[r²SCAN+rVV10] YAg₂SnCl₈ (yttrium silver tin chloride) (P2/m): CIELAB lightness L* = 37, a* = -3, color parameter b* = -6, CIE 1976 a,b chroma = 7
[r²SCAN] intermetallic Y₄RhIn₁₂ (Im-3m): CIELAB lightness L* = 82, a* = 0.00, color parameter b* = -1, CIE 1976 a,b chroma = 1
[r²SCAN] Sc₄InSnN₂ (scandium indium tin nitride) (P-6m2): CIELAB lightness L* = 76, a* = 2, color parameter b* = 8, CIE 1976 a,b chroma = 8
[r²SCAN] rock-salt GaTe (Fm-3m): CIELAB lightness L* = 83, a* = -12, color parameter b* = 3, CIE 1976 a,b chroma = 12
[r²SCAN] intermetallic LaPt₉In₂ (R-3m): CIELAB lightness L* = 84, a* = 1, color parameter b* = 4, CIE 1976 a,b chroma = 4
[r²SCAN] LaIrZnGe₂ (lanthanum iridium zinc germanide) (I-4m2): CIELAB lightness L* = 76, a* = 0.00, color parameter b* = 1, CIE 1976 a,b chroma = 1
[r²SCAN] intermetallic SrIrGa₂ (R-3m): CIELAB lightness L* = 79, a* = 1, color parameter b* = 2, CIE 1976 a,b chroma = 2
[r²SCAN+rVV10] KSn₂P₂ (potassium tin phosphide) (R-3m): CIELAB lightness L* = 67, a* = -4, color parameter b* = -1, CIE 1976 a,b chroma = 4
[r²SCAN] Mn₂RuGe (manganese ruthenium germanide) (F-43m): CIELAB lightness L* = 77, a* = 1, color parameter b* = 2, CIE 1976 a,b chroma = 2
[r²SCAN] YbPd₂Si (ytterbium palladium silicide) (Pnma): CIELAB lightness L* = 77, a* = -4, color parameter b* = 6, CIE 1976 a,b chroma = 7
[r²SCAN] intermetallic Ta₄Nb₄Mo₃ (C2/m): CIELAB lightness L* = 80, a* = 0.00, color parameter b* = 2, CIE 1976 a,b chroma = 2
[r²SCAN] Sc₂NiZnC (scandium nickel zinc carbide) (P4/mmm): CIELAB lightness L* = 75, a* = -3, color parameter b* = 1, CIE 1976 a,b chroma = 3
[r²SCAN] intermetallic BaIrIn₃ (I4mm): CIELAB lightness L* = 76, a* = 5, color parameter b* = 10, CIE 1976 a,b chroma = 11
[r²SCAN] Sc₃PdGa₃Si₂ (scandium palladium gallium silicide) (P-62m): CIELAB lightness L* = 77, a* = 2, color parameter b* = -1, CIE 1976 a,b chroma = 3
[r²SCAN] Sr2Au4Ga3Ge (P-4m2): CIELAB lightness L* = 86, a* = -1, color parameter b* = 4, CIE 1976 a,b chroma = 4
[r²SCAN] Ba2PdGa7 (P-4m2): CIELAB lightness L* = 82, a* = 0.00, color parameter b* = 2, CIE 1976 a,b chroma = 2